Calculated properties

Crystal, Symmetry, System, Method, Result
H5 Lu1 Ni1 Sr1, P21/m, -, r2SCAN, shear modulus of elasticity 38 GPa; Young's modulus 96 GPa
BiCuO2, R-3m, -, r²SCAN+U, crystallographic density D_x 7.34 g/cm³; energy relative to the most stable decomposition products 129 meV atom⁻¹
Au3 Cs2, Immm, (001) surface, r²SCAN+rVV10, surface energy 0.4 J/m^2
B4 Ru1 Tc1, Pmmn, spin-orbit: if heavy, "phonons alone in r²SCAN, at 300 K", "resistivity due to phonon scattering at 300 K, calculated with the r2SCAN functional and any correction for spin-orbit interaction 10.86 μΩ-cm; electron MFP at 300 K (r²SCAN, incl. SOC correction if any) 14.4 nm"
Au3 Ti1, I4/mmm, -, PBEsol, shear modulus of elasticity 46 GPa; Young's modulus 126 GPa
VMo2C2, R-3m, -, r2SCAN, crystallographic density D_x 8.04 g/cm³; energy relative to the most stable decomposition products 78 meV atom⁻¹; energy of cohesion 6.48 eV/atom; DOS(E_F) 0.51 per eV per atom
BaHfTe3, Pnma, -, r²SCAN+rVV10, crystallographic density D_x 6.98 g/cm³; energy relative to the most stable decomposition products -2 meV atom⁻¹; energy of cohesion 4.72 eV/atom
C1 N2 Ti3, C2/c, -, r2SCAN, volume 10 Å^3/atom